First-principles data

Task: estimate the r²SCANh result for double perovskite Ba₂MnWO₆.
Answer: computed band gap 2.77 eV

Task: estimate the PBE0 result for SrMnHf₇O₁₆ [P1].
Answer: cell volume per atom 12.3 Å³/atom

Q: What does r²SCAN give for Lu3NiRh2 [P4/mmm]?
A: The magnetization M is 0.00 μB per atom.

Q: What does r²SCAN give for a (010)-oriented surface of La₂SnSb [Cmcm]?
A: The workfunction is 3.75 eV.

Q: What does HSE give for AlVO3 [R-3]?
A: The computed smallest valence-to-conduction band separation at the same k-point is 3.20 eV, the mass density is 4.51 g/cc and the energy above the lowest-energy combination of other phases is 21 meV atom⁻¹.

Q: What does the study of a defect (r²SCAN+rVV10, against HSE06's band edges) give for silver replacing indium (Ag_In) in In₇AlSb₈ [F-43m]?
A: The defect formation enthalpy at mid-gap EF under the growth conditions most favourable to the defect is 1.28 eV and the E_form (lowest-energy defect site, midgap EF, growth conditions favouring the defect) is 1.28 eV.

Task: estimate the r²SCAN result for RhNb₈Mo₃O₃₂ [P1].
Answer: B0 137 GPa

Task: estimate the r²SCAN result for Ru₆₃Cu [Fmm2].
Answer: computed band gap 0.00 eV